Formula; System; Theory; Remark; Ionisation energy (face near the dopants) [eV]; Ionisation energy (far face) [eV]; Electron affinity (face near the dopants) [eV]; Electron affinity (far face) [eV]; Computed band gap (counting any surface states) [eV]
free-standing (111) slab of monoclinic (P21/c) Hf₀.₅Zr₀.₅O₂ with 6 cation layers; Hf and Zr in alternate planes, bare, doped with 2 N for O and 1 O vacancy per 49 Å² cell, dopants in the second cation layer; r²SCAN+rVV10; "not checked against measurements; includes a lasting rearrangement of the host; the k-mesh can miss a band edge"; 6.33; 7.07; 2.37; 3.11; 3.96